| Formula | Symmetry | Case | Method | Remark | net magnetization [μB per atom] | observed |
|---|---|---|---|---|---|---|
| cubic Ni<sub>3</sub>Pt | No. 221 | with the lattice vectors of MnNi<sub>3</sub> | GGA-PBEsol | doubtful | 0.46 | unstrained Ni3Pt (Cu3Au type, Pm-3m): saturation moment per atom = 0.415 μB (0 K, ordered state) |